Calculated properties

scandium hafnium zirconium nitride ScHfZr2N in P2/m, bismuth-on-scandium substitution (BiSc), 1 in 6 by HSE06 (remark: doubtful: the cells may differ in a second way, such as a distortion that only some of them made, so their differences needn't come from the stated change) -> substitution energy E_sub -0.48 eV
Cu2CdSiS3Se in Cm, (010) surface, 7.7 Å film by PBEsol -> electron affinity 4.07 eV
cesium sodium antimonide CsNaSb in I4/mmm, silicon-on-antimony substitution (SiSb), 1 in 10 by r2SCAN -> lattice constant a 5.518 Å, unit-cell edge length c 16.50 Å, mean dopant-site bond length (CN = 5) 2.955 Å, relative change in mean atomic volume -0.796 %
CdHg3S2TeSe in Amm2 by r2SCAN -> mass density 7.015 g/cm3, mean nearest-neighbour distance 2.620 Å, lattice constant a 4.354 Å, b-axis length 8.705 Å, unit-cell edge length c 12.30 Å, average distance from Te to its 4 nearest neighbors 2.786 Å
Mg-Sc-Cu compound Mg3Sc4Cu in P4/mmm, lithium-on-magnesium substitution (LiMg) (13-fold site), 1 in 12 by PBEsol -> electronic DOS in a window of about ±0.4 eV centered on the Fermi energy 1.099 states/eV per atom
CuAu3Li16 in I4/m by r2SCAN+SOC -> atomic volume 15.8 Å3/atom
cesium potassium zinc arsenide CsKZn2As2 in P-3m1, (11-20) surface, 10.5 Å film by PBEsol -> γ_surf 0.44 J/m²
Sr-Ag-In-Al compound Sr2Ag4In3Al in P-4m2, neutral vacant indium site (VIn) (4-fold site), 30-atom cell by r2SCAN -> average outward movement of the atoms coordinating the defect site -0.340 Å, maximum host-atom displacement Δr_max 0.389 Å
KTeOF3 in P21 by GW (G₀W₀@r2SCAN) -> computed largest energy gap near the Fermi level 7.363 eV, computed energy gap between occupied and unoccupied states 7.363 eV
O3-type NaTiS2, (11-20) surface, 10.4 Å film by r2SCAN -> WF 3.68 eV
SrFe2NAs in Cmcm, (100) surface, 5.8 Å film by HSE06 -> magnetic moment per atom 1.16 μB/atom
Mg-Ti-Ni compound MgTiNi in P4/nmm, (100) surface, 4.5 Å film by r2SCAN -> γ_surf 1.83 J/m²
RuPdAs in F-43m, P substituting for As, 1 in 16 by r2SCAN+D3(BJ)-ATM -> substitution energy E_sub -0.83 eV
strontium aluminum titanium oxide SrAl2TiO6 in C2/c, (100) surface, 7.8 Å film by LDA -> VBM depth below vacuum 7.23 eV
Al4P3As in P3m1, (11-20) surface, 9.7 Å film by PBEsol -> VBM depth below vacuum 5.65 eV
ordered In0.2Al0.8P in I-4, (100) surface, 8.8 Å film by rMS-RPBEl -> electron affinity 4.89 eV